Computed values

HSE06 predicts that NaBa3Nd3Si6O20 [Ama2, orthorhombic] (remark: 4f levels left out) has a calculated band gap of 6.30 eV.
HSE06 gives CuCr2P2N5 [Cmc2_1, orthorhombic] a calculated band gap of 1.80 eV.
HSE06 gives BiMgZnSc3S8 [R3m] a calculated band gap of 1.60 eV.
DD-r2SCANH with spin-orbit coupling gives NaMoSbO4F2 [P-42_1m, tetragonal] a calculated band gap of 4.53 eV.
r2SCANh gives La3Sc2Ga3O12 [Ia-3d, cubic] a calculated band gap of 4.81 eV.
HSE06 predicts that PtGa2O5 [C2/c] has a calculated band gap of 3.14 eV.
rev-vdW-DF2 predicts that NO3Br [P2_1/m, monoclinic] has a calculated band gap of 2.34 eV.
HSE06+D3 predicts that emplectite BiCuS2 has a calculated band gap of 1.46 eV. In experiments on it, the band gap is 1.65 eV.
G0W0 with spin-orbit coupling predicts that NaInP2 [P-42_1m, tetragonal] has a calculated band gap of 1.84 eV.
an optimally tuned hybrid with spin-orbit coupling predicts that LaTeCl [P4/nmm] has a calculated band gap of 1.18 eV.
HSE06+D3 predicts that W2TeSe3 [P-6m2] has a calculated band gap of 0.99 eV.
r²SCAN predicts that Sc3Pt2AuSnSb2 [P3m1] has a calculated band gap of 0.54 eV.
r2SCAN+U predicts that CaNiO2 [R-3m] has a calculated band gap of 3.91 eV.
HSE06 predicts that PbPo [Fm-3m] (remark: without spin-orbit coupling) has a calculated band gap of 0.65 eV.
DD-r2SCANH with spin-orbit coupling gives InAlSe3 [Cm, monoclinic] a calculated band gap of 2.14 eV.
r²SCAN gives Er2Ni2Si3 [Cmcm] (remark: 4f levels left out) a calculated band gap of 0.00 eV.